Calculated properties

compound; system; method; remark; result
gas-phase reaction GaCl3(AsH3) → GaCl3 + AsH3; -; a collision-limit estimate on PBE0-D3(BJ); not checked against measurements; "upper-limit estimate of log10(k∞ / s⁻¹) at T = 200 °C 10.8; upper-limit estimate of log10(k∞ / s⁻¹) at T = 300 °C 11.9; upper-limit estimate of log10(k∞ / s⁻¹) at T = 400 °C 12.6"
gas-phase silylation Pt(acac)2 + SiH4 → Pt(SiH3)(acac) + Hacac; Hacac: acetylacetone (enol), acac: acetylacetonate; ωB97X-D3(BJ); -; "new H–O bond length in the second product 1.01 Å; BO_Mayer(H–O) of the new bond in product 2 0.86"
aqueous species VO(O2)(OH)2⁻; "roughly square pyramidal, singlet, ligand bound by 2 O; ligand, in any protonation state: peroxide"; B3LYP-D4/C-PCM with no outer waters; -; "r(O–H) for the most positive H 0.971 Å; ZPE 91.5 kJ mol⁻¹; coordination number of V 5"
amorphous In-Ga-Zn oxide (In:Ga:Zn = 1:3:6); "Zn atom (neighbours O at 1.90, 1.90, 2.04 and 2.19 Å; nearest metal Ga at 2.82 Å; 2.99 Å from the defect) at interstitial H (charge +1; as a hydroxyl; nearest metals Zn at 2.5 Å, Zn at 2.5 Å, In at 2.7 Å, Ga at 2.9 Å and Zn at 3.0 Å)"; r²SCAN ΔSCF; "not checked against measurements; a learned potential made the glass; the structure isn't a minimum in HSE06; without the cell's charged background, about 0.2 eV higher per unit of positive charge"; Zn 2p core-level shift (CLS) from the mean Zn binding energy in the pristine film 0.30 eV